Q: What does hybrid DFT (HSE06) give for La2B8O15 (space group P2/c)?
A: The electronic part of the relative permittivity (ε_el) is 3.29, the refractive index is 1.81, the linear birefringence is 0.010, the normal-incidence reflectivity from ε_∞ is 0.084 and the α_e is 22.5 Å³ per formula unit.

Task: estimate the DFT (r2SCAN) result for Sr2WN3 (space group P-1).
Answer: electronic part of the relative permittivity (ε_el) 5.79, ionic dielectric constant ε_ion 8.38, refractive index 2.41, linear birefringence 0.242, normal-incidence reflectivity from ε_∞ 0.170 and α_e 15.2 Å³ per formula unit

Q: What does PBEsol+U give for SrRuO3 (space group C2221) (remark: has imaginary modes)?
A: The electronic part of the relative permittivity (ε_el) is 9.82, the refractive index is 3.13, the linear birefringence is 0.365, the normal-incidence reflectivity from ε_∞ is 0.267, the α_e is 11.3 Å³ per formula unit and the highest longitudinal-optic (LO) polar mode frequency is 708 cm⁻¹.

Q: What does hybrid DFT (HSE06) give for ScVO3 (space group R-3)?
A: The electronic part of the relative permittivity (ε_el) is 4.63, the refractive index is 2.15, the linear birefringence is 0.101, the normal-incidence reflectivity from ε_∞ is 0.133 and the α_e is 7.15 Å³ per formula unit.

Task: estimate the hybrid DFT (HSE06) result for AgHgSBr (space group Pmma).
Answer: electronic part of the relative permittivity (ε_el) 5.08, refractive index 2.25, linear birefringence 0.067, normal-incidence reflectivity from ε_∞ 0.148 and α_e 14.3 Å³ per formula unit

Task: estimate the hybrid DFT (HSE06) result for SrLaCuTe2Se (space group Cmcm).
Answer: electronic part of the relative permittivity (ε_el) 7.43, refractive index 2.73, linear birefringence 0.074, normal-incidence reflectivity from ε_∞ 0.215 and α_e 28.5 Å³ per formula unit

Task: estimate the DFT (r2SCAN) result for BaCaZr2O6 (space group Imm2) (remark: has imaginary modes).
Answer: electronic part of the relative permittivity (ε_el) 4.39, refractive index 2.09, linear birefringence 0.002, normal-incidence reflectivity from ε_∞ 0.125, α_e 17.7 Å³ per formula unit and highest longitudinal-optic (LO) polar mode frequency 787 cm⁻¹

Task: estimate the r2SCAN and r2SCAN+rVV10 result for BaSnTe2 (space group P2_1/c).
Answer: electronic part of the relative permittivity (ε_el) 9.29, ionic dielectric constant ε_ion 8.38, refractive index 3.05, linear birefringence 0.298, normal-incidence reflectivity from ε_∞ 0.256 and α_e 26.2 Å³ per formula unit

Task: estimate the r2SCAN+U and HSE06 result for CeSiBO5 (space group P31).
Answer: electronic part of the relative permittivity (ε_el) 3.19, ionic dielectric constant ε_ion 7.50, refractive index 1.79, linear birefringence 0.012, normal-incidence reflectivity from ε_∞ 0.079 and α_e 9.15 Å³ per formula unit

Task: estimate the hybrid DFT (HSE06) result for Sr2ZnN2 (space group I4/mmm).
Answer: electronic part of the relative permittivity (ε_el) 5.18, refractive index 2.28, linear birefringence 0.363, normal-incidence reflectivity from ε_∞ 0.152 and α_e 13.2 Å³ per formula unit

Q: What does hybrid DFT (HSE06) give for Sr2Co(BO3)2 (space group C2/m)?
A: The electronic part of the relative permittivity (ε_el) is 3.16, the refractive index is 1.78, the linear birefringence is 0.089, the normal-incidence reflectivity from ε_∞ is 0.078 and the α_e is 12.5 Å³ per formula unit.

Task: estimate the hybrid DFT (HSE06) result for Li3VF6 (space group Pna21).
Answer: electronic part of the relative permittivity (ε_el) 2.13, refractive index 1.46, linear birefringence 0.035, normal-incidence reflectivity from ε_∞ 0.035 and α_e 6.56 Å³ per formula unit